According to PBE, ordered FeSe₀.₅Te₀.₅ in #187 has a DOS within ~0.2 eV of EF of 1.010 states/eV per atom, a spin polarisation near the Fermi level of -27.71 % and a max. atomic spin moment ms of 1.657 Bohr magnetons.
According to PBEsol, the (11-20) surface of VSiC₂ in #160 (4.6 Å film) has a DOS within ~0.2 eV of EF of 0.402 states/eV per atom.
At the PBE level, hafnium nitride in #194 shows a DOS within ~0.2 eV of EF of 0.255 states/eV per atom.
According to PBEsol, the (10-10) surface of Hf₂TiC₃ in #164 (5.5 Å film) has a DOS within ~0.2 eV of EF of 0.534 states/eV per atom.
At the PBE level, the (11-20) surface of ordered Ta₀.₅Nb₀.₅C in #166 (4.7 Å film) shows a DOS within ~0.2 eV of EF of 0.561 states/eV per atom.
At the PBEsol level, the (100) surface of MnFeB2 in Pmn21 (7.4 Å film) shows a DOS within ~0.2 eV of EF of 0.496 states/eV per atom, a spin polarisation near the Fermi level of -55.37 % and a max. atomic spin moment ms of 2.477 Bohr magnetons.
According to LDA, the (010) surface of ordered NbAs₀.₅P₀.₅ in #44 (6.8 Å film) has a DOS within ~0.2 eV of EF of 0.595 states/eV per atom.
At the r2SCAN level, PdNiSi₂ in #11 shows a DOS within ~0.2 eV of EF of 0.281 states/eV per atom.
At the LDA level, the (010) surface of FeNiB₂ in #31 (5.1 Å film) (remark: doubtful) shows a DOS within ~0.2 eV of EF of 0.794 states/eV per atom.
At the PBEsol level, a film with its surfaces parallel to the (0001) planes of tungsten disilicide (about 9 Å thick, with Mo for the outermost W) shows a DOS within ~0.2 eV of EF of 0.483 states/eV per atom.
At the PBE+D3(BJ)+SOC level, Lu in P63/mmc shows a DOS within ~0.2 eV of EF of 1.734 states/eV per atom and a mean Fermi speed of 2.784 10⁵ m/s.
According to vdW-DF, the (100) surface of In₂GaAl₃As₆ in #12 (20.4 Å film) has a DOS within ~0.2 eV of EF of 0.332 states/eV per atom.
At the rev-vdW-DF2 level, a two-dimensional structure of NbMoSe₄ in #8 (2 layers) shows a DOS within ~0.2 eV of EF of 0.675 states/eV per atom.
At the PBEsol level, the (110) surface of L10 NiCu (7.0 Å film) (remark: doubtful) shows a DOS within ~0.2 eV of EF of 1.380 states/eV per atom.
At the AM05 level, ordered Hf₀.₅Ti₀.₅Si in #31 shows a DOS within ~0.2 eV of EF of 0.268 states/eV per atom.
At the LDA level, a two-dimensional structure of ordered SnS₀.₅SeTe₀.₅ in #6 (2 layers) shows a DOS within ~0.2 eV of EF of 0.142 states/eV per atom.